Calculated properties

According to r²SCAN, TiFeIr₄Zn₂ (P4/mmm, No. 123) has an interband ε2 (3 eV) of 28 and an interband ε2 (5 eV) of 9.4.
According to r²SCAN, IrAl₃ (Cmcm, No. 63) has an interband ε2 (3 eV) of 19 and an interband ε2 (5 eV) of 13.
At the r2SCAN+rVV10 level, PrAuBi₂ (P4/nmm, No. 129) shows an interband ε2 (0.5 eV) of 55, an interband ε2 (0.75 eV) of 30, an interband ε2 (1 eV) of 23, an interband ε2 (1.25 eV) of 24, an interband ε2 (1.5 eV) of 32 and an interband ε2 (2 eV) of 27.
According to r²SCAN, Ca2PtSn (P21/m) has an interband ε2 (0.5 eV) of 29, an interband ε2 (0.75 eV) of 21, an interband ε2 (1 eV) of 23, an interband ε2 (1.25 eV) of 29, an interband ε2 (1.5 eV) of 21 and an interband ε2 (2 eV) of 9.1.
At the r²SCAN level, Fe7Ir (Im-3m) shows an interband ε2 (3 eV) of 14 and an interband ε2 (5 eV) of 6.3.
According to r²SCAN, PdPtGe₂ (Pmc2₁, No. 26) has an interband ε2 (0.5 eV) of 47, an interband ε2 (0.75 eV) of 44, an interband ε2 (1 eV) of 26, an interband ε2 (1.25 eV) of 22, an interband ε2 (1.5 eV) of 23 and an interband ε2 (2 eV) of 22.
At the r²SCAN level, WPt₆Cu (P4/mmm, No. 123) shows an interband ε2 (0.5 eV) of 36, an interband ε2 (0.75 eV) of 54, an interband ε2 (1 eV) of 65, an interband ε2 (1.25 eV) of 63, an interband ε2 (1.5 eV) of 51 and an interband ε2 (2 eV) of 57.
According to r²SCAN, Zr6CO2 (P-31m) has an interband ε2 (3 eV) of 13 and an interband ε2 (5 eV) of 7.4.
At the r²SCAN level, Mg₄AlSn (P4/mmm, No. 123) shows an interband ε2 (0.5 eV) of 24, an interband ε2 (0.75 eV) of 12, an interband ε2 (1 eV) of 4.9, an interband ε2 (1.25 eV) of 2.6, an interband ε2 (1.5 eV) of 2.4 and an interband ε2 (2 eV) of 19.
At the r2SCAN+rVV10 level, Ca₂GaGeAs (P2₁/m, No. 11) shows an interband ε2 (0.5 eV) of 0.01, an interband ε2 (0.75 eV) of 0.08, an interband ε2 (1 eV) of 5.6, an interband ε2 (1.25 eV) of 12, an interband ε2 (1.5 eV) of 12 and an interband ε2 (2 eV) of 14.
At the r²SCAN level, Y₈GaSe₄S₃ (R-3m, No. 166) shows an interband ε2 (0.5 eV) of 54, an interband ε2 (0.75 eV) of 20, an interband ε2 (1 eV) of 15, an interband ε2 (1.25 eV) of 9.3, an interband ε2 (1.5 eV) of 9.6 and an interband ε2 (2 eV) of 5.9.
At the r²SCAN level, Sr₆Zn₅Ga (Cmmm, No. 65) shows an interband ε2 (0.5 eV) of 67, an interband ε2 (0.75 eV) of 46, an interband ε2 (1 eV) of 21, an interband ε2 (1.25 eV) of 12, an interband ε2 (1.5 eV) of 10 and an interband ε2 (2 eV) of 12.
According to r²SCAN, CaPd₂Ge₂ (I4/mmm, No. 139) has an interband ε2 (3 eV) of 9.1 and an interband ε2 (5 eV) of 5.4.
At the r²SCAN level, Hf₂Rh₉Sn (P4/mmm, No. 123) shows an interband ε2 (0.5 eV) of 81, an interband ε2 (0.75 eV) of 57, an interband ε2 (1 eV) of 59, an interband ε2 (1.25 eV) of 49, an interband ε2 (1.5 eV) of 42 and an interband ε2 (2 eV) of 20.
According to r²SCAN, Ba₂Mg₆Ga₃ (P-62m, No. 189) has an interband ε2 (0.5 eV) of 69, an interband ε2 (0.75 eV) of 43, an interband ε2 (1 eV) of 26, an interband ε2 (1.25 eV) of 21, an interband ε2 (1.5 eV) of 21 and an interband ε2 (2 eV) of 14.
At the r²SCAN level, K3Hg11 (Immm) shows an interband ε2 (3 eV) of 11 and an interband ε2 (5 eV) of 2.1.